{"compound": "amorphous Si83N17 at 2.247 g/cm³", "method": "r2SCAN+rVV10", "remark": "a learned potential made the glass", "Young's modulus [GPa]": 118.438, "mean coordination": 3.764, "mean bond length [Å]": 2.227, "formation energy [eV/atom]": -0.033, "pressure [GPa]": -4.454}